First-principles data

With DFT (LDA), we obtain for wurtzite Al<sub>0.83</sub>Sc<sub>0.17</sub>N with charge-compensating vacancies on 2.08% of cation sites and 2.08% of N sites (zero stress, one Al<sub>39</sub>Sc<sub>8</sub>N<sub>47</sub> special quasirandom structure (SQS), single-domain) a piezoelectric strain constant d<sub>33</sub> of 15.5 pm/V, a piezoelectric strain constant d<sub>31</sub> of -5.4 pm/V, a piezoelectric strain constant d<sub>15</sub> of -3.1 pm/V and a d<sub>33</sub>,f of a substrate-clamped film along the c axis of 9.95 pm/V.
Calculations on wurtzite AlN with Er on 25% of the cation sites (stress-free, one quasi-random Al36Er12N48 cell, single domain) with DFT (LDA) (remark: the same calculation in r2SCAN+rVV10 missed its lab check) yield a piezoelectric strain constant d<sub>33</sub> of 14.5 pm/V, a piezoelectric strain constant d<sub>31</sub> of -6.1 pm/V, a piezoelectric strain constant d<sub>15</sub> of -4.5 pm/V and a d<sub>33</sub>,f of a substrate-clamped film along the c axis of 8.38 pm/V.